Calculated properties

formula; symmetry; case; functional; result
ZnHgCd4Te6; P3m1; +3% uniaxial deformation along [0001]; PET-OMat-S (machine-learned potential); volume 36 Å³/atom
ScTaCoSi2; C2/m; -; DFT (r2SCAN); formation energy -0.7 eV/atom
Hf2Sn2SSe7; P3m1; -; rev-vdW-DF2; hole mass (harmonic mean over directions) 0.294 m_e
Pt2Ni2Ge3Si; Pm; -; TPSS; density of states within about 0.2 eV of the Fermi level 0.356 states/eV per atom
RhRuMnGe; F-43m; -2% (001) biaxial strain; DFT (LDA); magnetic moment 1.0 μB/atom
RuV10; C2/m; -1% (001) biaxial strain; hybrid DFT (HSE06); "density of states within about 0.4 eV of the Fermi level 0.892 states/eV per atom; energy relative to the unstrained cell 1.351 meV/atom; mean in-plane stress, positive in tension -1.663 GPa"
CuPt2Co3; C2/m; -2.25% (001) biaxial strain; DFT (r2SCAN); magnetic moment 1.0 μB/atom
As3SeS2Cl3; P1; P1 order with 53% unlike pairs; HSE06+D3(BJ); electron effective mass 0.44 m_e
GeSiO4; P-421m; -0.8% biaxial strain in the (100) plane; DFT (PBEsol); "lowest optical phonon at the zone centre (negative if imaginary) 181.9 cm⁻¹; mean electronic relative permittivity 3.858; long-wavelength refractive index (mean over directions) 1.964"
ScIr2Ga; Fm-3m; -; DFT (PBEsol); volume 15 Å³/atom
V2PdCu; P4/mmm; +1.5% shear strain between [001] and [110]; DFT (PBEsol); "density of states within about 0.2 eV of the Fermi level 0.979 states/eV per atom; mean Fermi velocity 3.123 10⁵ m/s; energy relative to the unstrained cell 1.127 meV/atom; shear stress 1.858 GPa"
CuF3; C2/m; -; r2SCAN+D3(BJ); "shortest distance from F to its first shell of neighbours 1.900 Å; longest distance from F to its first shell of neighbours 1.902 Å"